First-principles data

| crystal | space group | system | theory | remark | result |
|---|---|---|---|---|---|
| amorphous InGaZnO_x (In/Ga/Zn molar ratio 1/1/2) | - | O atom (neighbours Ga at 1.82 Å (which has 4 O), Ga at 1.91 Å (4 O), Zn at 1.99 Å (4 O); 3.55 Å from the defect) at interstitial H (charge -1; as H on metal; nearest metals Ga at 1.7 Å, In at 1.9 Å, Zn at 2.8 Å, Zn at 2.9 Å and Zn at 3.2 Å) | LAK ΔSCF on r2SCAN geometries | not checked against measurements; a learned potential made the glass; usually not the lowest form at this charge; without the cell's charged background, about 0.2 eV higher per unit of positive charge | O 1s core-level binding energy shift relative to the O average in the defect-free film 0.26 eV |
| beta-SiC | - | Cl_{C}, net spin moment: 0 μB for charge +3, 1 μB for charge +2 | HSE | such barriers missed their lab check, and real ones can be far lower | Marcus activation energy for electron capture by the defect in charge state +3 0.84 eV |
| NH2OH-induced Hf-O bond rupture in the Hf(OH)3-OHf(OH)3 cluster model of HfO2 in aqueous media with the reagent's O as the donor atom | - | 3 additional explicit waters, etchant concentration 1 mol/L, via initial coordination of the entering group to the metal | r2SCAN-D4/SMD//B3LYP-D4 | this method missed its lab check; includes the metal's uptake of water; the metal may hold too few waters; forms with a further bridge, which can be much lower, were left out | reactant-complex free energy at 25 °C, referenced to the free reactants -83.7 kJ mol⁻¹; G(TS1) − G(separated reactants) for Hf–O formation at 25 °C -70.9 kJ mol⁻¹; Gibbs free energy of the intermediate (bond intact, new non-water ligand on the metal) relative to the separated reactants at 25 °C -114.3 kJ mol⁻¹; Gibbs free energy of TS2 (Hf–O bond cleavage) relative to the separated reactants at 25 °C -64.9 kJ mol⁻¹; Gibbs free energy change from the separated reactants to the product complex at 25 °C -83.3 kJ mol⁻¹ |
| V_O + Cl near the interface of a-HfO2 on a-InGaZnO4 | - | a-HfO2 side of interface 1, d = 0.0 Å | HSE | one site in one model; includes a wider rearrangement of the stack; a lower structure may be missing; not checked against measurements | dissociation energy for release of a free Cl atom, EF = E_VBM of a-InGaZnO4 0.91 eV; energy required to remove the Cl atom to a free atom, with the Fermi level at midgap of amorphous InGaZnO4 2.22 eV; Eb(Cl) at EF = EC of a-InGaZnO4 (vs. free Cl atom, Eb > 0 means bound) 3.54 eV |
| amorphous HfO2 with 6.7 OH per nm² | - | surface O atom (bonded to Hf, and to C of the adsorbate; accepting an H bond from O; 1.4 Å below the adsorbate-free surface's top heavy atom) beside reacted CF2 (turned into CHF2 (with H from the slab, on Hf and O)), coverage 0.84 per nm² | r2SCAN+rVV10 | one small patch, and a learned potential made the glass; other products may be lower | d_O-Hf 2.12 Å; surface–adsorbate O–C bond length 1.30 Å; H···A contact length of the accepted hydrogen bond (D = O) 2.23 Å |
| Cu(111) (clean surface) | - | surface Cu atom (bonded to 9 Cu, and to C of the adsorbate; 0.1 Å above the adsorbate-free surface's top heavy atom; one of 3 alike) beside the adsorbed product of the step InMe3 → InMe2* + Me*, adsorbed at a surface density of 1.14 × 10¹⁴ per cm² | r2SCAN on r2SCAN+rVV10 geometries | the product may have lower forms | ground-state Bader charge of Cu 0.12 e; Bader charge of Cu with the core hole (hole charge included) 0.62 e; initial-state Cu 2p3/2 CLS range over like atoms (max − min) 0.07 eV |
| wurtzite GaN | P63mc | V_{Ga}-In_{Ga}, charge -1, spin 1, about Cs symmetry, nucleus: In with 4 N at 2.04 to 2.19 Å, part of the defect, 4.57 Å from the atom with the most spin | r2SCAN on HSE06 geometries | the isotropic part lacks core polarization | A_iso(¹¹⁵In) -27.2 MHz; ¹¹⁵In dipolar hyperfine coupling T (A∥ = A_iso + 2T) 1.37 MHz |
| Ruddlesden-Popper Sr4Ti3O10 with 2 Sr replaced by Pb per 2 formula units | - | minimum-energy arrangement found, unstressed, space group P-1, Ruddlesden-Popper parent axes a ≤ b | PBEsol on r2SCAN+rVV10 geometries | this method missed its lab check | high-frequency dielectric constant along a 6.40; relative permittivity at optical frequencies for E ∥ b 6.23; cc component of the high-frequency dielectric tensor ε∞ 6.17 |
| otherwise clean Si(001)-2×1, with its top layer of Ge | - | reaction AsH2* → AsH* + H* (decomposition of an adsorbed fragment; the group's H moves to a surface Ge atom that is two bonds from its site, and its As atom bonds to a surface Ge atom that is two bonds from its site) at the two atoms of one dimer (Ge-AsH2 and Ge-H), 2.36 nm² cell | rev-vdW-DF2//r2SCAN+rVV10 | not checked against measurements; a bare dimer is flat rather than buckled in some state; a state with two lone dangling bonds may have a lower, spin-polarized form | reaction energy (negative = exothermic) 0.30 eV |
| WN (tungsten nitride) | Pm-3m | Br_{i}, kick-out configuration with Br on the N site, in equilibrium with 1 bar Br2, provided no compound precipitates | RPBE on rescaled r2SCAN geometries | not checked against measurements; the lowest interstitial has a host atom off its site, which may take a high barrier to reach; in the undisturbed crystal it would dissolve less, bind to vacancies much more strongly and perhaps move faster; the small cell strains the interstitial, raising its energy | log10 of the equilibrium concentration of dissolved Br in atoms per host atom at 100 °C -79.8; log10 of the equilibrium concentration of dissolved Br in atoms per host atom at 400 °C -46.0; log10 of the equilibrium concentration of dissolved Br in atoms per host atom at 800 °C -30.3 |
| perovskite (BaTiO3)_8 containing 4 Ba-site La and 4 Ti-site Sc | - | single SQS, relaxed to zero stress | GGA-PBEsol | not checked against measurements | energy with respect to 0.5 BaTiO3 + 0.5 LaScO3 in their perovskite phases 72.2 meV per formula unit |
| NH2/NH-terminated β-Si3N4(0001) (6.0 and 6.0 nm⁻², respectively) | - | etch step (*N)2(*NH)SiF + HF(g) → (*N)(*NH)SiF2 + *NH (HF breaking the Si-N back bond (to *N)), 1.50 nm^2 surface supercell | r2SCAN+rVV10 | this method missed its lab check on barriers | Ea from the adsorbed state 1.31 eV; ΔETS (relative to the separated reactants) 0.50 eV; activation energy of the reverse reaction 0.49 eV |
| HfZrO4 (hafnium zirconium oxide) | Pc | N_{O}-La_{Hf}, polar orthorhombic phase, Hf and Zr in alternate (001) planes, charge +1, spin 1/2, on the O site with 2 Hf and 2 Zr at a mean 2.19 Å, about C1 symmetry, nucleus: Zr with 7 O at 2.00 to 2.38 Å and 1 N at 2.15 Å, 2.15 Å from the atom with the most spin | r2SCAN on HSE06 geometries | this charge is never the stable one; the isotropic part is numerically unsure by about 3 MHz; the isotropic part lacks core polarization; in a test radical the isotropic part was over 25% off the all-electron value | isotropic hyperfine parameter a for zirconium-91 9.93 MHz |
| amorphous InGaO_x (In/Ga = 1/5) | - | O atom (bonded to 3 Ga; 2.70 Å from the defect) at an O vacancy holding two H (charge 0; as two H on metals; the missing O was bonded to 3 Ga; nearest metals Ga at 1.9 Å, Ga at 2.0 Å, Ga at 2.1 Å, Ga at 3.7 Å and Ga at 3.9 Å) | r²SCAN | not checked against measurements; a learned potential made the glass; with the core hole its sign may differ | initial-state oxygen 1s core-electron binding energy minus its mean value in the film without defects 0.45 eV; O 1s binding energy shift without final-state effects, relative to the same atom in the absence of the defect -0.02 eV |
| In_Zn-doped Zn2SnO4 (P4122) at 6.25% site fraction, 1.5×10²¹ In/cm³ | - | neutral dopant in a periodic supercell, site coordinated by 6 O, undoped r2SCAN lattice parameters, site symmetry 2, without SOC | HSE06 on r2SCAN geometries | this method missed its lab check; another form is close in energy, and other methods may prefer it | theoretical energy gap change of the dopant-free host with an equal number of excess electrons in a homogeneous neutralizing background -0.165 eV; increase in the absorption threshold energy on adding the same number of electrons to the undoped host in jellium 1.274 eV; electron optical effective mass (undoped host, same electron concentration, jellium background) 0.440 m0; unscreened plasma energy Ep of the undoped host with an equal conduction-electron density on a uniform positive background 2.20 eV |
| amorphous InGaO_x (In/Ga = 1/2) | - | Ga atom (with a share of the trapped electrons; neighbours O at 1.85, 1.86 and 2.00 Å; nearest metal In at 2.79 Å; 1.47 Å from the defect) at an O vacancy (charge 0; the missing O was bonded to 2 In and 1 Ga; nearest metals Ga at 1.5 Å, In at 1.8 Å, In at 2.3 Å, Ga at 3.4 Å and Ga at 3.4 Å) | LAK ΔSCF on r2SCAN geometries | not checked against measurements; a learned potential made the glass | Ga 2p core-level binding energy shift relative to the Ga average in the defect-free film -0.47 eV |
| reaction H2O* + O* → 2 OH* on Al-terminated D023-ZrAl3(110) | - | - | RPBE//rev-vdW-DF2 | the barrier may be too low, as DFT didn't follow the whole path | E_act vs. separately adsorbed reactants 0.28 eV |
| amorphous InGaZnO_x (In/Ga/Zn molar ratio 4/2/3) | - | O atom (neighbours Ga at 1.93 Å (which has 3 O), Zn at 2.06 Å (5 O), In at 2.11 Å (6 O), In at 2.30 Å (6 O); 3.07 Å from the defect) at an O vacancy (charge 0; the missing O was bonded to 1 In, 1 Ga and 1 Zn; nearest metals Ga at 1.7 Å, Zn at 1.9 Å, In at 2.4 Å, Zn at 3.0 Å and Zn at 3.5 Å), broadened by 1 eV, energy scale aligned to the experimental peak of ZnO | LAK with a full core hole on r2SCAN geometries | such values missed their lab check; a learned potential made the glass | photon energy at which the O K-edge absorption cross section first reaches 0.25 Mb 531.97 eV; intensity-weighted mean energy of the O K-edge absorption (528–548 eV) 538.55 eV; photon energy of the 1st of 2 absorption maxima at the oxygen K edge 533.7 eV; photon energy of O K-edge absorption peak 2 of 2 538.1 eV |
| amorphous GaZnO_x (Ga/Zn = 5/1) | - | O atom (neighbours Ga at 1.83 Å (which has 4 O), Ga at 1.93 Å (5 O), Ga at 1.94 Å (5 O)), quenched, defect-free, sample ID 8 | LAK ΔSCF on r2SCAN geometries | not checked against measurements; a learned potential made the glass | O 1s core-level binding energy shift relative to the O average in the defect-free film -0.31 eV |
| atomic I adsorbed on Si-terminated IrSi(011) (axes b < a < c) precovered with 5.1 F per nm² | - | 1.57 nm² cell | rev-vdW-DF2 | - | minimum bond length from adsorbed-species iodine to surface iridium 2.71 Å |
| the reaction Ir(MeCp)(chd)* + H* → Ir(chd)* + MeCpH* on Ir(100) | - | MeCpH: 1-methylcyclopentadiene, chd: 1,3-cyclohexadiene | optB88-vdW//rev-vdW-DF2 | this method puts whole depositions too far uphill; an adsorbate's ring lies on the surface, and has nearly left its metal | surface reaction energy ΔE, each adsorbate in its own cell -0.50 eV |
| clean 2×1-reconstructed Si(001) surface | - | band of the Si-H stretch of SiH2 bonded to Cl and Si (2 modes per cell) at the reacting site after the step SiH3Cl(g) → SiH2Cl* + H* (at the two atoms of one dimer (bare Si and bare Si)), supercell cross-section 2.4 nm² | r2SCAN+rVV10 | not checked against measurements; the product may have lower forms | out-of-plane IR intensity per cell 23 km/mol |
| the aqueous cleavage of the Si-O bond of Si(OSiH3)(OH)2-OSiH3 (a cluster model of SiO2) by acid hydrolysis with H3O⁺ | - | no further explicit waters, etchant at 1 mol/L, associative path | ωB97M-V/SMD//B3LYP-D4 | this method missed its lab check; with so few waters the separated reactants lie too high, so the etchant seems too reactive | electronic energy of the reactant complex relative to the isolated reactants -36.5 kJ mol⁻¹; Eel(TS1, Si-O formation) − Eel(separated reactants) 35.4 kJ mol⁻¹; electronic energy of INT (adduct) relative to infinitely separated reactants 3.1 kJ mol⁻¹; TS2 electronic energy (Si-O bond breaks, vs. free reactants) 20.6 kJ mol⁻¹; E_elec(PC) rel. to isolated reactants 0.9 kJ mol⁻¹ |
| Au adatom defect in free-standing monolayer BiOCl | - | - | dielectric-dependent range-separated hybrid r2SCAN | the same atoms are lower as another defect; such values missed their lab check | (1+/1-) transition level above the valence band 3.66 eV; (1+/1-) transition level below the conduction band 1.28 eV; absolute (+1/-1) transition level (vacuum level = 0) -5.15 eV |
| amorphous InZnO_x (In/Zn = 2/1) | - | Zn atom (neighbours O at 1.94, 1.95 and 2.01 Å; H at 1.66 Å; nearest metal In at 2.94 Å; 1.66 Å from the defect) at an O vacancy with one H 4.4 Å away (charge -1; as H on metal; the missing O was bonded to 2 In and 2 Zn; the metals nearest to the vacant site are In at 1.8 Å, In at 2.0 Å, Zn at 2.2 Å, Zn at 3.2 Å and In at 3.5 Å) | HSE06 on r2SCAN geometries | such values missed their lab check; a learned potential made the glass; the structure isn't a minimum in HSE06; it may ionize in a larger cell; metals trap two of the electrons, and in HSE06 such forms are almost never as stable as charge +1 | ⁶⁷Zn quadrupolar coupling constant C_Q 16.8 MHz; asymmetry parameter of the nuclear quadrupole interaction 0.35 |
| initially bare W(110), after adsorbing 1.2 Br per nm² | - | reaction Br(g) → Br(surface), 0.85 nm² cell | r2SCAN+rVV10 | this method missed its lab check | ΔEr averaged over coverage from 0 to this value -4.07 eV |
| Zn4SeS3 | P-43m | C on S's site, an ordered alloy, with the pure elements as reservoirs | HSE | not checked against measurements | formation energy for EF in the middle of the band gap 5.89 eV; lowest-formation-energy charge state at midgap -1 e; formation energy at the VBM for charge state +3 5.35 eV; formation energy at the VBM for charge state +2 5.68 eV; formation energy at the VBM for charge state +1 6.06 eV; formation energy at the VBM for charge state 0 6.46 eV |
| SiHF3* → SiHF2* + F* on Si-terminated HfSi(210) (b < c < a) | - | - | r2SCAN+rVV10//rev-vdW-DF2 | the same calculation in rev-vdW-DF2 missed its lab check | intrinsic activation energy of the surface step, from the adsorbed reactant 0.29 eV; transition-state energy relative to the gas-phase reactant -0.92 eV |
| CuAl2 intermetallic | I4/mcm | free-standing (110) nanofilm (thickness 0.57 nm), 5-layer slab, Al-terminated on both sides, outermost Al–Al interlayer spacing 1.35 Å before relaxation, ordered H adlayer on the top surface at 4.9 atoms/nm², transport along [1-1-1] at 300 K | RPBE on rescaled r2SCAN geometries | not checked against measurements | ballistic conductance per unit width at E − EF = +0.2 eV 3.80 G₀/nm |
| wurtzite ZnO | - | Pd_{Zn}, charge q = +2, electron spin 1, symmetry ≈ C_3v | DD-PBE0 on HSE06 geometries | - | N↑ − N↓ summed over all O atoms 1.02 electrons; N↑ − N↓ summed over all Pd atoms 0.93 electrons; N↑ − N↓ summed over all Zn atoms 0.05 electrons |
| C replacing O in a stack of amorphous HfO2 and amorphous SiO2 between TiN(001) electrodes, O excess 1.7 nm⁻² | - | in the electrode's outer plane at interface 2 (with the amorphous SiO2), at a site bonded to 1 Si + 1 Ti, 8.6×10¹³ per cm² | r²SCAN | one site in one model; the defect moves or rebonds away from this site; includes a wider rearrangement of the stack; only its sign was checked against measurements | electron barrier shift (positive for an increase in effective work function) 0.05 eV |
| pre-reactive complex of the abstraction WOF4 + SiCl3 → WOF3 + SiCl3F in the gas phase | - | multiplicity: doublet | ωB97X-D3(BJ) | - | W-F internuclear distance for the bond broken in going from reactants to products 1.87 Å; MBO(W–F) for the bond broken during the reaction 0.93; Si-F bond distance (bond that forms during the reaction) 2.92 Å; MBO of the Si–F bond that forms in the reaction 0.03 |